DFT results

compound & space group & case & theory & remark & electron effective mass m* [m₀] \\
\hline
GeO$_{6}$Si$_{2}$ & C222 & - & PBEsol+D3(BJ) & - & 0.59 \\
Al$_{3}$InO$_{6}$ & Cm & (001) in-plane biaxial strain of -1.6% & GGA-PBEsol & - & 0.32 \\
O$_{8}$Sc$_{2}$TaV & I-4 & (001) in-plane biaxial strain of -1.5% & r²SCAN+rVV10 & - & 3.38 \\
F$_{10}$HfSn$_{3}$ & Pmmm & pressure: 12 GPa & GGA-PBE & - & 0.41 \\
ZrS$_{2}$ (zirconium disulphide) & Pca2$_{1}$ & -0.75% uniaxial strain parallel to [100] & RPBE & - & 0.86 \\
BaSrTi$_{2}$O$_{6}$ (BST 50/50) & P4mm & - & GGA-PBE & - & 0.64 \\
BiOCl & P4/nmm & on the lattice of YOCl & vdW-DF-cx & - & 0.29 \\
BO$_{4}$Sb & I-4 & - & rSCAN & - & 0.58 \\
Ag$_{2}$NbO$_{6}$V & Fm-3m & - & r2SCAN meta-GGA & - & 0.36 \\
Ba2ZrSnO6 & P4/mmm & - & GGA-PBEsol & - & 0.31 \\
W3MoSe6Te2 & P3m1 & +1.5% biaxial strain in the (0001) plane, other dimensions held & rev-vdW-DF2 & doubtful & 0.59 \\
GeSi$_{9}$ & R3m & - & GFN1-xTB (tight binding) & - & 0.34 \\
layered lithium niobite & - & -3.6% [0001] uniaxial strain, lateral dimensions fixed & GGA-PBEsol & - & 1.47 \\
Al$_{4}$As$_{6}$Ga$_{3}$P & Cm & - & GGA-PBE & - & 0.08 \\
InN$_{8}$ScY$_{6}$ & C2/m & +0.75% uniaxial strain parallel to [001] & GGA-PBE & - & 0.27 \\
Ge$_{2}$O$_{6}$Ti & C2 & +3% uniaxial strain parallel to [001] & GGA-PBEsol & - & 1.43 \\
N$_{3}$Na$_{3}$W & Cc & (010) in-plane biaxial strain of +1% & GGA-PBEsol & - & 0.76 \\
Sn3GeO8 & Immm & - & vdW-DF-C09 & - & 0.17 \\
ZrGeO$_{4}$ (zirconium orthogermanate) & P-4m2 & - & GGA-PBE & - & 0.26 \\
Ga$_{3}$InS$_{4}$ & P3m1 & - & PBE+D3(BJ) & - & 0.18 \\
Ge$_{3}$S$_{4}$Sn & Pm & - & optB88-vdW & doubtful & 0.28 \\
MgZnSe2 & R-3m & - & GGA-PBE & - & 0.21 \\
Rb2TaNbO6 & Pm & - & BLYP & - & 0.56 \\
In3GaAlAs5 & R3m & on the lattice of In3GaAlP5 & DFT-LDA & - & 0.06 \\